compound	space group	system	theory	remark	result
AcOCl	P4/nmm	-	r2SCAN	-	one-dimensional rms displacement of Ac atoms at 298 K 0.075 angstrom; one-dimensional rms displacement of O atoms at 298 K 0.086 angstrom; one-dimensional rms displacement of Cl atoms at 298 K 0.112 angstrom
rhombohedral Bi2Ge2Te5	R3m	-	HSE06 + SOC	-	S (undoped, τ ∝ 1/DOS, 300 K) 68 μV/K; S (undoped, τ ∝ 1/DOS, 600 K) 52 μV/K; S (undoped, τ ∝ 1/DOS, 900 K) 39 μV/K
monoclinic K2MgSn2S6	C2/m	at 600 K	r2SCAN+rVV10	-	frequency at which the normalised accumulated lattice thermal conductivity reaches 50% 48 cm-1; frequency at which the normalised accumulated lattice thermal conductivity reaches 90% 159 cm-1
rhombohedral KGdS2	R-3m	-	r2SCAN+rVV10	-	max. phonon frequency 290 cm-1; highest long-wavelength LO phonon frequency ωLO 290 cm-1; average phonon frequency 169 cm-1; Debye temperature ΘD based on the mean phonon frequency ⟨ω⟩ 323 K; largest phonon band gap 0 cm-1; ZPVE 31.3 meV atom⁻¹
tetragonal CdBeO2	I-42d	at 600 K	r2SCAN	-	median mean free path of heat carriers 21 nm; median group speed of heat-conducting phonon modes 2.8 km/s; median heat-carrier lifetime 6.7 ps
orthorhombic Ba3SnO	Imma	electron transport	r2SCAN + SOC	The undoped crystal's own electrons and holes change the coefficient by 10 μV/K or more up to 10¹⁹ per cm³ at 300 K, up to 10²⁰ at 600 K and up to 10²⁰ at 900 K, and the second set's often at heavier doping and lower temperature too. Those values, of which some even have their sign reversed, hang on the gap, and on giving electrons and holes the same relaxation time. r2SCAN usually makes a gap too narrow. HSE06 gives these bands a gap of 0.02 eV	Seebeck coefficient α for a doping density of 1e+18/cm³ at 600 K 24 μV/K; Seebeck coefficient α for a doping density of 1e+19/cm³ at 600 K 0 μV/K; Seebeck coefficient α for a doping density of 1e+20/cm³ at 600 K -105 μV/K; Seebeck coefficient α for a doping density of 1e+21/cm³ at 600 K -81 μV/K
GaAlSb2	R3m	-	r2SCAN+rVV10 and r2SCAN	-	single-crystal elastic constant C11 107 GPa; single-crystal elastic constant C12 34.6 GPa; single-crystal elastic constant C13 28.5 GPa; single-crystal elastic constant C33 113 GPa; single-crystal elastic constant C44 29.5 GPa; single-crystal elastic constant C14 -9.0 GPa
ternary skutterudite Ge3Ir2S3	-	-	r2SCAN	-	optical permittivity ε_opt 12.0; ionic dielectric constant 4.84; refr. index 3.47; n_max − n_min 0.024; optical reflectivity at photon energies below Eg 0.305; electronic polarizability 27.2 Å³ per formula unit